Calculated properties

Within DFT-LDA, AgZn2AlSO3 (Cm) is found to have a CBM effective mass of 0.20 m₀.

Within GGA-PBEsol, orthorhombic CaPbZr2O6 (Imm2) is found to have a CBM effective mass of 0.56 m₀.

Within WC, tetragonal Zr2N2O (I4/mmm) (remark: doubtful) is found to have a CBM effective mass of 0.32 m₀.

tetragonal silver tetraiodozincate (P-42m) was studied in optB88-vdW, where its CBM effective mass equals 0.24 m₀.

tetragonal BaYSe2F (P4/mmm) was studied in GGA-PBEsol, where its CBM effective mass equals 0.30 m₀.

trigonal RbHgInBr6 (P312) was studied in TASK, where its CBM effective mass equals 1.19 m₀.

tetragonal La5LiS8 (I-4) was studied in r²SCAN, where its CBM effective mass equals 0.71 m₀.

rhombohedral BaSr2Ga4O9 (R32) was studied in r²SCAN (remark: doubtful), where its CBM effective mass equals 0.28 m₀.

monoclinic Cd4SnSiO8 (P2/m) was studied in GGA-PBEsol, where its CBM effective mass equals 0.16 m₀.

Within r2SCAN+D4, hexagonal Sr3BAsO3 (P63/mmc) is found to have a CBM effective mass of 0.28 m₀.

tetragonal Cs2MgI4 (I4/mmm) was studied in LAK, where its CBM effective mass equals 0.46 m₀.

NaCaP (P-62m) was studied in r²SCAN, where its CBM effective mass equals 0.32 m₀.

monoclinic AlGa2AsO7 (Cm) was studied in TASK, where its CBM effective mass equals 0.41 m₀.

cubic Hf4Au4In3Ga (P-43m) was studied in DFT-LDA, where its CBM effective mass equals 0.33 m₀.

AlAsSe3 (C2/m) was studied in rVV10, where its CBM effective mass equals 0.27 m₀.

Within HSE, monoclinic Pb3SSe2 (C2/c) (remark: doubtful) is found to have a CBM effective mass of 0.15 m₀.

Within GGA-PBEsol, AcLaTl2Se3S (Pm) is found to have a CBM effective mass of 1.02 m₀.

Within DFT-LDA, rhombohedral Pb4CdS5 (R-3m) (remark: doubtful) is found to have a CBM effective mass of 0.16 m₀.

Within GGA-PBEsol, triclinic CsRb2K3TeS2Se3 (P1) is found to have a CBM effective mass of 0.37 m₀.

Within GGA-PBEsol, monoclinic Cs6Au2IBr3 (C2) is found to have a CBM effective mass of 0.60 m₀.

trigonal BaV2F6 (P-31m) was studied in r2SCAN+D3(BJ)-ATM (remark: not the ground state), where its CBM effective mass equals 0.55 m₀.

Within HSE, monoclinic Na2LaBiTeS3 (Pm) (remark: doubtful) is found to have a CBM effective mass of 0.27 m₀.

Within GGA-PBEsol, LiNaCl2 (I-42d) is found to have a CBM effective mass of 0.48 m₀.

Within r²SCAN, MgCd2HgS4 (Amm2) is found to have a CBM effective mass of 0.15 m₀.

Within r²SCAN, hexagonal La2YLuO6 (P-6m2) is found to have a CBM effective mass of 0.54 m₀.

tetragonal Rb3KNa4S4 (I4mm) was studied in GGA-PBEsol, where its CBM effective mass equals 0.28 m₀.

Within GGA-PBEsol, orthorhombic MgCd2ZnSTe3 (Amm2) (remark: doubtful: the gap is so narrow that the bands may be inverted) is found to have a CBM effective mass of 0.08 m₀.

monoclinic NbOCl2Br (C2/m) was studied in r²SCAN, where its CBM effective mass equals 1.20 m₀.

Rb2PdCdHgCl8 (Cm) was studied in r²SCAN, where its CBM effective mass equals 2.75 m₀.

monoclinic Na2GeSeTe (P21/m) was studied in GGA-PBEsol, where its CBM effective mass equals 0.25 m₀.

Within r²SCAN, orthorhombic ScAl4P3Se3 (Pmm2) is found to have a CBM effective mass of 0.62 m₀.

Within r²SCAN, monoclinic Cs2SrZn2Se3S (Cm) is found to have a CBM effective mass of 0.29 m₀.